Calculated properties

Calculations on interstitial O near the interface of amorphous SiO2 on amorphous InGaZnO4 (3.0 Å into the amorphous InGaZnO4 from interface 2, bonded to 1 In + 1 O at charge +1, bonded to 3 In at charge -2) with TASK (remark: one site in one model; the glass itself may hold the carrier; includes a wider rearrangement of the stack; the same calculation in HSE06 missed its lab check) yield a (+1/0) charge transition level above the VBM of amorphous InGaZnO4 of 0.50 eV.